Computed values

Calculations on Li3CaCrN3 (R-3, No. 148) with r2SCAN yield a net spin moment of 0.00 μB per atom.
With r2SCAN, we obtain for LaMgSi (I4/mmm, No. 139) a mean atomic volume of 24.9 A^3/atom.
With r2SCAN+U, we obtain for Mn3TeO8 (Cmc2_1, No. 36) a hole effective mass along the b axis of 3.1 m0, a hole effective mass along a of 7.5 m0 and a mh* (∥ c) of 16 m0.
Calculations on VRh6Ga (P4/mmm, No. 123) with r2SCAN yield a reflectance at 450 nm of 73 %, a reflectance at 550 nm of 75 %, a reflectance at 633 nm of 74 % and a reflectance at 650 nm of 74 %.
Calculations on Zr2Ir (Pnma) with r2SCAN yield a resistivity × MFP, worst axis of 24.6 ×10⁻¹⁶ Ω m².
With r2SCAN, we obtain for Y3Fe3Bi (P6_3/m, No. 176) a zz component of the Y electric-field-gradient tensor in its principal axis system of -5.15 ×10²¹ V/m², a η of the EFG at Y of 0.84, a zz component of the Fe electric-field-gradient tensor in its principal axis system of 2.30 ×10²¹ V/m², a η of the EFG at Fe of 0.28, a zz component of the Bi electric-field-gradient tensor in its principal axis system of -32.8 ×10²¹ V/m² and a η of the EFG at Bi of 0.00.
Calculations on Y2Cu3Ga (Fmmm, No. 69) with r2SCAN yield a Cu–Ga nearest-neighbor distance of 2.42 Å, a NN Cu–Cu separation of 2.43 Å and an Y–Cu nearest-neighbor distance of 3.01 Å.
Calculations on MgHgSe2 (C2/m) with r2SCAN+rVV10 yield a calculated SOC-corrected minimum direct gap of 1.67 eV.
Calculations on BaSbO2Cl (Cmcm, No. 63) with r2SCAN shifted to the HSE06 gap yield a photon energy hν at the 1 per micron onset of direct absorption of 4.68 eV, a calculated absorption edge offset above Eg of 0.70 eV, a photon energy hν at the 10 per micron onset of direct absorption of 5.09 eV, a direct absorption coefficient at 589 nm of 0.00 per μm and a limiting efficiency of a 0.5-micrometre-thick solar cell based on the direct absorption spectrum of 0.0 %.
With r2SCAN+rVV10, we obtain for TlBeCrTe3 (P2_1/m, No. 11) a me* of 2.30 m0.
With r2SCAN, we obtain for ordered LaGa0.5Al2.5 (Amm2, No. 38) a G of 42.8 GPa, an elastic modulus (E) of 106 GPa, a negative ratio of transverse to axial strain of 0.23, a density of 4.49 g/cm³, a bulk modulus of elasticity of 65.0 GPa and a universal anisotropy index A^U of 0.96.
Calculations on Mg5Zn2Al (P6_3/mmc, No. 194) with r2SCAN yield a bare intraband plasma frequency ħω_p of 5.37 eV, a smallest principal Drude plasma energy ħω_p of 4.33 eV, an energy of the lowest-lying plasmon of 11.63 eV, a plasmonic figure of merit −ε′/ε″ at 633 nm of 0.71, a solar absorptance of an opaque sample of 25 % and a luminous transmittance of a 10 nm thick film of 11 %.